Simulation summary

Crystal; Symmetry; Case; Method; Remark; Result
CHNH2 adsorbed on Al-terminated Al3Ta(110); -; -; rev-vdW-DF2; -; "minimum adsorbate–surface C–Al distance 1.96 angstrom; minimum adsorbate–surface C–Ta distance 2.38 angstrom; minimum adsorbate–surface N–Al distance 1.96 angstrom; C-H bond length of the adsorbed species 1.10 angstrom; C-N bond length of the adsorbed species 1.51 angstrom; N-H bond length of the adsorbed species 1.03 angstrom"
free-standing Hf0.5Zr0.5O2 slab (parent phase: polar orthorhombic Pca21, orientation: (001), cation layers: 8); -; polar axis c, Hf and Zr in alternate planes, bare, faces named by its polarization as cut; HSE06 on r²SCAN+rVV10 geometries; not checked against measurements; parent-crystal ΔE vs. bulk monoclinic (P21/c) 67.1 meV per cation
La2Zn17; R-3m; r2SCAN structure; LAK; -; "ρλ along the a axis at constant λ 22.1 ×10⁻¹⁶ Ω m²; c-axis ρ₀λ figure of merit in the constant-mean-free-path approximation 20.8 ×10⁻¹⁶ Ω m²; ρ×λ figure of merit (constant mean free path, from the isotropic average of the conductivity tensor) 21.6 ×10⁻¹⁶ Ω m²"
gaseous RhI3⁺; -; doublet, rearranged, cation of: rhodium triiodide; PBE0-D3(BJ)//ωB97X-D3(BJ); a ground state's spin is unsure; quartet-state electronic energy with respect to the doublet state 0.28 eV